Computed values

1. vapor-phase conversion of ZrF4 to Zr(CH3CH(CH3)O)F3 by protonolysis with CH3CH(CH3)OH (byproduct HF): ωB97M-V//ωB97X-D3(BJ) (remark: this method missed its lab check on activation energies; the saddle lies below the separated products) enthalpy of activation at 298 K (singlet pathway, from separated reactants) -10.6 kJ mol⁻¹
2. gas-phase abstraction Si(CH3)3(N(CH3)2) + O → Si(CH3)3(N(CH2)(CH3)) + OH: r²SCAN-D4//ωB97X-D3(BJ) (remark: the same calculation in ωB97M-V missed its lab check on activation energies) transition-state enthalpy relative to the separated reactants at 298 K for the triplet pathway -43.2 kJ mol⁻¹
3. the gas-phase silylation GeH4 + Si2Cl6 → GeH3SiCl3 + SiHCl3: ωB97M-V//ωB97X-D3(BJ) (remark: not checked against measurements) enthalpy of activation at 298 K (singlet pathway, from separated reactants) 268.8 kJ mol⁻¹
4. gas-phase oxidative addition Ru(cymene) + CH3OH → RuH(cymene)(CH3O), cymene: p-cymene: PBE0-D3(BJ)//ωB97X-D3(BJ) (ωB97X-V for some structures) (remark: the same calculation in ωB97M-V missed its lab check on activation energies) enthalpy of activation at 298 K (singlet pathway, from separated reactants) -12.4 kJ mol⁻¹